Relaxed structures from a DFT study of the recoil ejection of SiF3 from the surface of Si(100)-(2×1), with one H on each dimer atom, then modified (added HF: 5.1 per nm²)

They can include metastable forms, forms that only their symmetry keeps from distorting, and reference structures, such as a clean host or a free molecule. Many lattices were held, and may come from another functional. Learned potentials proposed many of the starting structures, and made any amorphous part.

A slab (6 F, 30 H and 56 Si atoms), relaxed in PBEsol with the first 32 atoms held:
92
Lattice="10.8715 0 0 0 10.8715 0 0 0 26.1" pbc="T T F"
H 0.806 0.806 2.006
H 6.239 0.804 2
H 1.912 1.912 2.006
H 7.35 1.914 2
H 3.524 3.524 2.006
H 8.957 3.522 2
H 4.63 4.63 2.006
H 10.068 4.632 2
H 0.804 6.239 2
H 6.242 6.242 2.006
H 7.348 7.348 2.006
H 1.914 7.35 2
H 3.522 8.957 2
H 8.959 8.959 2.006
H 4.632 10.068 2
H 10.066 10.066 2.006
Si 0 0 2.928
Si 5.436 0 2.928
Si 2.718 2.718 2.928
Si 8.154 2.718 2.928
Si 0 5.436 2.928
Si 5.436 5.436 2.928
Si 2.718 8.154 2.928
Si 8.154 8.154 2.928
Si 4.077 1.359 4.287
Si 9.513 1.359 4.287
Si 1.359 4.077 4.287
Si 6.795 4.077 4.287
Si 4.077 6.795 4.287
Si 9.513 6.795 4.287
Si 1.359 9.513 4.287
Si 6.795 9.513 4.287
Si 2.716 0.001 5.58
Si 8.16 -0.001 5.648
Si 10.868 2.716 5.639
Si 8.152 5.438 5.575
Si 5.427 8.159 5.642
Si 5.435 2.716 5.698
Si 2.723 5.433 5.654
Si 0 8.154 5.698
Si 1.385 1.328 6.942
Si 9.478 4.107 6.933
Si 6.819 6.764 6.93
Si 4.038 9.549 6.949
Si 6.821 1.326 7.049
Si 4.051 4.092 7.064
Si 1.386 6.773 7.054
Si 9.49 9.538 7.06
Si 8.166 2.772 8.349
Si 10.835 5.392 8.345
Si 8.1 8.126 8.345
Si 0.041 0.038 8.374
Si 2.677 2.664 8.37
Si 5.473 5.476 8.353
Si 2.736 8.204 8.373
Si 5.407 10.832 8.359
Si 10.012 1.894 9.538
Si 4.571 7.297 9.548
Si 0.859 3.58 9.572
Si 6.271 8.99 9.561
Si 4.07 1.331 9.719
Si 6.806 4.108 9.731
Si 9.475 6.768 9.673
Si 1.382 9.559 9.768
Si 5.345 2.805 11.029
H 1.193 3.916 10.997
H 4.235 6.937 10.967
Si 10.793 8.179 10.995
H 6.604 9.294 10.991
Si 8.243 5.379 11.087
Si 2.892 10.745 11.133
F 8.088 0.222 11.544
H 3.908 9.698 11.531
H 9.3 4.451 11.626
Si 9.332 1.227 11.661
H 4.398 3.752 11.715
H 9.833 9.005 11.801
F 2.168 5.999 12.045
H 6.101 2.051 12.083
F 10.461 0.411 12.457
Si 1.118 7.052 12.642
H 6.074 7.235 12.551
F 8.856 2.365 12.678
H 1.582 2.241 12.869
Si 7.236 6.381 12.956
Si 2.379 1 13.128
F 1.975 8.067 13.536
H 3.727 1.41 13.65
F 0.193 6.228 13.654
H 8.248 7.22 13.675
H 6.759 5.287 13.863
H 1.708 0.126 14.137

A slab (6 F, 30 H and 56 Si atoms), relaxed in RPBE with the first 32 atoms held:
92
Lattice="10.8715 0 0 0 10.8715 0 0 0 26.1" pbc="T T F"
H 0.806 0.806 2.006
H 6.239 0.804 2
H 1.912 1.912 2.006
H 7.35 1.914 2
H 3.524 3.524 2.006
H 8.957 3.522 2
H 4.63 4.63 2.006
H 10.068 4.632 2
H 0.804 6.239 2
H 6.242 6.242 2.006
H 7.348 7.348 2.006
H 1.914 7.35 2
H 3.522 8.957 2
H 8.959 8.959 2.006
H 4.632 10.068 2
H 10.066 10.066 2.006
Si 0 0 2.928
Si 5.436 0 2.928
Si 2.718 2.718 2.928
Si 8.154 2.718 2.928
Si 0 5.436 2.928
Si 5.436 5.436 2.928
Si 2.718 8.154 2.928
Si 8.154 8.154 2.928
Si 4.077 1.359 4.287
Si 9.513 1.359 4.287
Si 1.359 4.077 4.287
Si 6.795 4.077 4.287
Si 4.077 6.795 4.287
Si 9.513 6.795 4.287
Si 1.359 9.513 4.287
Si 6.795 9.513 4.287
Si 2.712 0.001 5.61
Si 8.155 5.432 5.604
Si 8.161 0.001 5.68
Si 5.435 2.717 5.721
Si 10.87 2.714 5.67
Si 2.718 5.436 5.683
Si 0 8.156 5.724
Si 5.429 8.16 5.668
Si 1.38 1.32 7.007
Si 9.477 4.103 6.996
Si 6.83 6.765 6.978
Si 4.035 9.551 7
Si 6.82 1.333 7.103
Si 4.047 4.089 7.109
Si 1.377 6.774 7.111
Si 9.498 9.543 7.119
Si 2.674 2.659 8.447
Si 8.168 2.772 8.447
Si 10.822 5.396 8.437
Si 5.476 5.475 8.412
Si 8.116 8.12 8.427
Si 2.73 8.211 8.449
Si 5.4 10.84 8.431
Si 0.044 0.033 8.49
Si 4.566 7.29 9.617
Si 6.274 8.994 9.633
Si 9.989 1.877 9.689
Si 0.852 3.575 9.664
Si 4.07 1.337 9.833
Si 6.801 4.129 9.839
Si 9.481 6.777 9.817
Si 1.401 9.551 9.916
H 4.228 6.917 11.025
Si 5.324 2.841 11.149
H 1.213 3.926 11.07
H 6.604 9.299 11.056
Si 8.196 5.426 11.247
Si 10.852 8.132 11.178
Si 2.914 10.762 11.304
H 3.94 9.729 11.689
F 8.066 0.247 11.803
H 4.366 3.784 11.814
H 9.239 4.509 11.806
Si 9.329 1.249 11.873
H 9.917 8.946 12.015
H 6.062 2.111 12.224
F 2.233 5.912 12.374
F 10.481 0.437 12.661
H 6.009 7.239 12.848
F 8.892 2.413 12.896
Si 1.157 6.999 12.886
H 1.712 2.261 13.195
Si 7.19 6.389 13.173
Si 2.474 0.99 13.368
F 1.99 8.043 13.791
H 3.841 1.337 13.872
F 0.17 6.205 13.884
H 8.202 7.217 13.895
H 6.756 5.264 14.058
H 1.802 0.11 14.364
